Calculated properties

According to r2SCAN+U, a (101)-oriented surface of FeV2O4 (space group I4_1/a) (terminated by half a layer of V, with Fe beneath) has an empty surface states below conduction bottom of 0.59 eV and a tensile surface stress averaged over directions of -0.2 N/m.
According to DFT (r2SCAN), a (010)-oriented surface of CaAl2O4 (space group P2_1/m) (CaAl2O4-terminated, with CaAl2O4 beneath) has an empty surface states below conduction bottom of 1.00 eV and a tensile surface stress averaged over directions of 2.6 N/m.
At the DFT (r2SCAN) level, a (100)-oriented surface of In3AlP4 (space group P-43m) (terminated by half a layer of In, with 2 P beneath) shows an empty surface states below conduction bottom of 0.12 eV and a tensile surface stress averaged over directions of 0.2 N/m.
At the r2SCAN+rVV10 level, a (110)-oriented surface of Sr4BiPO (space group I4mm) (terminated by half a layer of Sr, with Sr2BiPO beneath) shows an empty surface states below conduction bottom of 0.24 eV and a tensile surface stress averaged over directions of 0.5 N/m.
According to r2SCAN+rVV10, a (110)-oriented surface of GaAlSb2 (space group I-42d) (GaAlSb2-terminated, with GaAlSb2 beneath) has an empty surface states below conduction bottom of 0.30 eV and a tensile surface stress averaged over directions of 0.5 N/m.
At the r2SCAN+rVV10 level, a (001)-oriented surface of SbPO4 (space group P2_1/m) (Sb-terminated, with 2 O beneath) shows an empty surface states below conduction bottom of 0.29 eV and a tensile surface stress averaged over directions of 0.2 N/m.
According to DFT (r2SCAN), a (010)-oriented surface of Li2CoGeS4 (space group Pc) (LiCoS2-terminated, with S beneath) has an empty surface states below conduction bottom of 0.14 eV and a tensile surface stress averaged over directions of 0.2 N/m.
At the DFT (r2SCAN) level, a (12-2)-oriented surface of Cu2Mg7O9 (space group P-1) (Cu2Mg7O9-terminated, with Cu2Mg7O9 beneath) shows an empty surface states below conduction bottom of 0.64 eV and a tensile surface stress averaged over directions of 5.1 N/m.